First-principles data

Compound, Symmetry, System, Theory, Remark, Electron effective mass [m0], measured
monoclinic ordered Sn0.5Si0.5O2, P2_1, -, r2SCAN, -, 0.57, -
trigonal zirconium disulfide (ZrS2), P-3m1, (0001) in-plane biaxial strain of -1.5%, PBE+D3(BJ), -, 0.49, -
monoclinic ordered W0.5Mo0.5SSe, Cm, (100) in-plane biaxial strain of +1.5%, GFN1-xTB (tight binding), doubtful: it relaxed to a cell whose proportions differ from the given one's by over 8%, 0.88, -
InGa3Al2N6, P3m1, -, LDA, -, 0.19, -
rhombohedral ordered YAl0.5Ga0.5O3, R3, -, PBEsol, -, 0.58, -
orthorhombic KYSn2O6, Amm2, P = 2.5 GPa, PBEsol, -, 0.24, -
orthorhombic ordered Sn0.5Ge0.5Se, Pmc2_1, -, PBE, "doubtful: the k-points may have missed a band edge, or a crossing of bands", 0.23, -
NaBiO2, R-3m, -, r2SCAN, -, 0.36, -
tetragonal ordered CaZr0.5Hf0.5O3, P4/mmm, -, r2SCAN, -, 0.53, -
trigonal LaScF6, P-3m1, -, PBE, doubtful, 6.51, -
monoclinic ordered Ga0.5Al0.5Sb, Cm, (001) in-plane biaxial strain of +0.8%, LDA, doubtful: the gap is so narrow that the bands may be inverted, 0.07, -
orthorhombic SbTaO4, Pmn2_1, -, rSCAN, -, 1.98, -
CsRbGe2Br6, P4/mmm, -, PBE+D3(BJ), -, 0.14, -
rhombohedral AuAgO8Br2, R3m, P = 3 GPa, LDA, -, 0.33, -
tetragonal La2ScAlO6, P4/mmm, -, PBE, -, 0.63, -
trigonal InAl2P3, P3m1, -, LDA (VWN), -, 0.34, -
tetragonal Ba3Sn2, P4_32_12, -1.5% axial strain along [001] at fixed cross-section, LDA, "doubtful: the k-points may have missed a band edge, or a crossing of bands", 1.02, -
InS, -, "sheet, +1.6% uniaxial strain in its plane, at right angles to a shortest lattice vector", PBE+D2, -, 0.24, -
monoclinic SnSi2Ge3, Cc, -, revPBE, doubtful, 0.02, -
tetragonal NaScTe2, I4/mcm, P = 1 GPa, PBE, -, 0.62, -
cubic cesium lead bromide, -, (001) in-plane biaxial strain of -0.75%, PBEsol, -, 0.17, -
monoclinic ScGaAl2Sb4, Cm, -, PBE, doubtful, 0.09, -
As2SiTeO8, Pm, -, WC, -, 0.83, -
rhombohedral ordered Mg0.75Zn0.25Se, R-3m, -, r2SCAN, -, 0.28, -
cubic thallium lead iodide (TlPbI3), Pm-3m, -, PW91, -, 0.16, -
β-silicon nitride, P6_3/m, (0001) in-plane biaxial strain of +1.5%, PBE, -, 0.74, "Si3N4 (amorphous): electron mass 0.5 m_e (film, approximate value)"
tetragonal CuSn2SbCl8, P4mm, -, PBE, -, 1.26, -
tetragonal Pb2ZrSnO6, P4/mmm, -, PBE, -, 0.29, -
tetragonal ordered Hf0.5Zr0.25Ti0.25S2, P-42m, -, LDA, doubtful, 0.22, -
monoclinic ordered Ge1.5Si1.5N4, Pm, -2.25% axial strain along [010] at fixed cross-section, PBEsol, -, 0.40, -
monoclinic ordered Ge0.5Si2.5N4, Pm, (001) in-plane biaxial strain of -1.5%, GFN1-xTB (tight binding), -, 0.83, -
monoclinic SnPbBr4, P2/m, -, LDA, -, 0.37, -